{"compound": "Ru₄IrNi₂", "space_group": "P3m1", "method": "DFT-PBEsol", "density of states within about 0.4 eV of the Fermi level [states/eV per atom]": 1.147, "shear modulus (Hill average) [GPa]": 144.5, "Young's modulus (Hill average) [GPa]": 375.9, "elastic constant C11 [GPa]": 543.5, "elastic constant C12 [GPa]": 215.2, "elastic constant C13 [GPa]": 187.5}
{"compound": "PtAl₃", "space_group": "Pnma", "system": "(1 1 0) surface, d_slab = 7.6 Å", "method": "v2-sregTM", "density of states within about 0.2 eV of the Fermi level [states/eV per atom]": 0.384}